DFT results

Calculations on trigonal tungsten molybdenum carbide (WMoC) (P3m1, no. 156) ([1-100] axis strained uniaxially by -3%) with MS2 yield an electronic density of states near the Fermi level (within about 0.2 eV) of 0.480 states/eV per atom and an average band velocity magnitude at E_F of 6.587 10⁵ m/s. With LDA, we obtain for trigonal intermetallic FePtNi (P3m1, no. 156) an electronic density of states near the Fermi level (within about 0.2 eV) of 0.860 states/eV per atom, an average band velocity magnitude at E_F of 4.023 10⁵ m/s, a spin polarisation near the Fermi level of -54.69 % and a maximum atom-resolved spin moment of 2.744 μ_B.